Formula  Space group  Case  Method  Remark  Result  lab value
Nb  Im3̄m, no. 229  (110) surface plane, 14.0 Å film  GGA-PBEsol  -  density of states within about 0.2 eV of the Fermi energy 1.415 states/eV per atom  -
Ga₃AlO₆  R3, no. 146  -  GGA-PBEsol  -  volume per atom 9.4 Å³/atom  -
YCrO3  Pnma  (100) surface, 11.1 Å film  GGA-PBEsol  not the ground state  surface energy σ 1.58 J m⁻²  -
Pb₂SnSe₃  Immm, no. 71  (100) surface plane, 8.5 Å film  r²SCAN  -  surface energy σ 0.24 J m⁻²  -
InAlSb2  P3m1  -  HSE06@PBE  -  calculated bandgap energy 1.09 eV  -
In₂PSb  P3m1, no. 156  -  GGA-PBEsol  -  density of states within about 0.4 eV of the Fermi energy 0.073 states/eV per atom  -
hexagonal ZnS  -  (112̄0) surface plane, 7.7 Å film  GGA-PBEsol  -  calculated bandgap energy 2.56 eV  bulk ZnS (2H, P63mc): band gap 3.91 eV (2 K, gap at Gamma)
MgZnCd₄O₆  Cm, no. 8  -  PBE+D3  doubtful: the cell isn't fully relaxed  volume per atom 15.2 Å³/atom  -
La₂Y₂ScAl₃O₁₂  P4̄, no. 81  -  GGA-PBEsol  -  formation energy per atom -3.42 eV per atom  -
wolframite-type InTaO₄  -  -  DFT-LDA  doubtful: it includes the strain energy of another functional's geometry  formation energy per atom -2.73 eV per atom  -
LaMg₄Si₃  P4/mmm, no. 123  Sb_Si (8-fold site), 1 in 12  GGA-PBEsol  -  substitution energy -0.02 eV  -
Fe₂O₃  R3̄c, no. 167  -  AM05  doubtful: it includes the strain energy of another functional's geometry  formation energy per atom -1.26 eV per atom  formation enthalpy -196.5 kcal/mol, or -1.704 eV/atom (hematite, 298 K)
InAlSbBi  R3m  -  SevenNet-0 (machine-learned potential)  -  C44 9.84 GPa; isotropic Poisson ratio (VRH) 0.354; speed of sound (longitudinal, polycrystalline) 3.031 km/s; speed of sound (shear waves, polycrystal) 1.441 km/s; Debye temperature from elastic constants 147.2 K  -
PdAg2  Immm  (001) surface, 17.3 Å film  PET-MAD-S 1.6 (machine-learned potential)  -  surface energy σ 1.18 J m⁻²  -
1T'-TaTe₂  C2/m, no. 12  (010) surface plane, 7.2 Å film  GGA-PBEsol  -  surface energy σ 0.75 J m⁻²  -
Li₄Mg₄As₃P  P4̄3m, no. 215  -  PBEsol+D3(BJ)  doubtful: it includes the strain energy of another functional's geometry  formation energy per atom -0.75 eV per atom  -
AuGaTe₂  P3m1, no. 156  -  DFT-LDA  -  lowest zone-center optical phonon frequency (negative if imaginary) 26.01 cm^-1  -
C15 Laves phase BaPd2  Fd-3m  neutral Ba vacancy, 24-atom cell, Ba-rich  GGA-PBEsol  -  defect formation enthalpy ΔH_f 2.04 eV  -
V  Im-3m  (110) surface, 4.2 Å film  GGA-PBEsol  -  surface energy σ 2.73 J m⁻²  V (bcc, Im-3m): mean surface energy 2.5 J/m²
C54 TiSi₂  Fddd, no. 70  (100) surface plane, 6.0 Å film  WC  -  density of states within about 0.2 eV of the Fermi energy 0.706 states/eV per atom  -
ThCu₂H₂  P6/mmm, no. 191  -  r²SCAN  -  lattice parameter along the a axis 4.238 Å; c-axis lattice parameter 3.945 Å  -
Mo₂STe₃  P3m1, no. 156  neutral V_Te (site 2 of 3), 24-atom cell  PBE0@PBE  -  calculated maximum bandgap in the neighbourhood of the Fermi energy 1.277 eV; calculated gap between the highest occupied and lowest unoccupied levels 1.277 eV  -
W₃S₅Te  -  neutral V_W (next to 6 S) in a sheet, 27-atom cell  GGA-PBEsol  doubtful: the moment doesn't fit the electron count, so bands are partly filled on this k-mesh  total spin moment per cell 1.778 μ_B; maximum atom-resolved spin moment 0.148 μ_B  -
HfZr₂TaS₈  P3m1, no. 156  -  r²SCAN  doubtful: it includes the strain energy of another functional's geometry  alloy formation enthalpy from the P3̄m1 parent compounds HfZrS₄ and ZrTaS₄ 7.340 meV/atom  -